DFT results

[r2SCAN+rVV10] C14H18Cl2CrN2 (space group P-1): quadrupole coupling size (Cr) = 19.8 MHz, highest NQR line (Cr) = 10.1 MHz, field gradient Vzz (Cl) = 8.59 ×10²¹ V/m², field gradient's asymmetry (Cl) = 0.40, quadrupole coupling size (Cl) = 17.0 MHz, highest NQR line (Cl) = 8.71 MHz